{"formula": "TaNbCo3Ga", "sg": "P-6m2", "xc": "PET-OMat-S (machine-learned potential)", "elastic constant C44 [GPa]": 61.55}